Computed values

Pb2NbSnO6 (P4/mmm) by r²SCAN+rVV10 (remark: doubtful) -> density of states within about 0.2 eV of the Fermi level 0.440 states/eV per atom
ordered YAs0.5Sb0.5 (P3m1, #156), P = 3 GPa by SOGGA -> density of states within about 0.2 eV of the Fermi level 0.195 states/eV per atom
Lu2Cr2C3 (C2/m), -1.6% biaxial strain in the (100) plane by r2SCAN (remark: doubtful: the average over energy may be far from the value at the Fermi level itself, and can even change the other way) -> density of states within about 0.2 eV of the Fermi level 0.517 states/eV per atom
bcc tantalum metal, sheared by +1.12% between the [001] and [110] axes by BEEF-vdW -> density of states within about 0.2 eV of the Fermi level 1.390 states/eV per atom, mean Fermi velocity 5.714 10⁵ m/s, energy relative to the unstrained cell 0.498 meV/atom, shear stress 0.821 GPa
Pt2Pd3Si4 (P3m1) by mBEEF -> density of states within about 0.2 eV of the Fermi level 0.377 states/eV per atom
Au3BiO6 (Cmmm) by r2SCAN -> density of states within about 0.2 eV of the Fermi level 0.482 states/eV per atom
Sn5Se4 (I4/m, #87) by PBEsol -> density of states within about 0.2 eV of the Fermi level 0.419 states/eV per atom
Ir4CuNi3 (Fmm2) by PBEsol -> density of states within about 0.2 eV of the Fermi level 1.253 states/eV per atom
MnFeGe (P63/mmc, #194), P = 6 GPa by PBEsol+SOC -> density of states within about 0.2 eV of the Fermi level 0.735 states/eV per atom, largest spin moment on one atom 2.197 μB, largest orbital moment on one atom, in size 0.017 μB
Ti3Sn2N5 (C2/m, #12), (010) biaxial strain, ε_∥ = -3%, ε_⊥ = 0 by r2SCAN -> density of states within about 0.2 eV of the Fermi level 0.407 states/eV per atom, energy relative to the unstrained cell 21.21 meV/atom, mean in-plane stress, positive in tension -9.919 GPa
Sc2Ir2Zn (Immm, #71), with the lattice vectors of Sc2Co2Zn by PBEsol+SOC -> density of states within about 0.2 eV of the Fermi level 0.611 states/eV per atom
Ba2AuAg3Ge4 (P-4m2, #115) by r2SCAN -> density of states within about 0.2 eV of the Fermi level 0.458 states/eV per atom